Calculated properties

compound, symmetry, theory, density of states N(E) averaged over approximately EF ± 0.2 eV [states/eV per atom]
SrAg5, P6/mmm, DFT-LDA, 0.386